Simulation summary

## LiGaTe2 (I4/mcm), on the lattice of InGaTe2
HSE06 results
computed Eg: 1.03 eV
experiment: unstrained LiGaTe2 (chalcopyrite, I-42d): band gap = 2.31 eV

## SnSrCs2GeTe4 (Cm), on the lattice of Cs2SrSnGeSe4
AM05 results
computed Eg: 0.90 eV

## Sc2OS2 (P4/nmm), +1.2% biaxial strain in the (001) plane
HSE06 results
computed Eg: 0.66 eV

## kesterite ZnCu2SiS4 (I-4)
r²SCAN results
computed Eg: 2.10 eV
experiment: ZnCu2SiS4 (wurtz-stannite, Pmn21): band gap = 2.97 eV (300 K, indirect)